{"compound": "clean ruthenium (0001) surface", "system": "reaction aniline → NHPh* + H* (by N-H scission), A = 1.01 nm² per cell", "method": "RPBE//r2SCAN+rVV10", "remark": "not checked against measurements", "annealed-surface reaction energy, separated reactants to adsorbed products [eV]": -0.82}
{"compound": "silicon (100) surface, 2×1 dimer reconstruction, with one hydrogen atom on each dimer atom", "system": "reaction Ru(cymene)(chd) → Ru(cymene)* + chd (Ru(cymene)(chd) = (1,3-cyclohexadiene)(p-cymene)ruthenium), A = 1.18 nm² per cell", "method": "HSE06-D3(BJ)//r2SCAN+rVV10", "remark": "not checked against measurements", "reaction energy including product desorption, relative to the separated reactants [eV]": -0.08}
{"compound": "the reaction Al(CH3)3F* → Al(CH3)3* + F* on Rh(111)", "method": "RPBE//rev-vdW-DF2", "remark": "this method puts whole depositions too far uphill; a bond is so stretched that an adsorbate may be little more than its pieces; a pose with a barely broken bond is lower", "reaction energy relative to isolated adsorbed species, without coadsorbate interactions [eV]": 0.60}
{"compound": "Al(CH3)3Cl* + MoCl3* → Al(CH3)2Cl* + Mo(CH3)Cl3* on Mo(111)", "method": "optB88-vdW//rev-vdW-DF2", "remark": "this method puts whole depositions too far uphill", "reaction energy relative to isolated adsorbed species, without coadsorbate interactions [eV]": -0.70}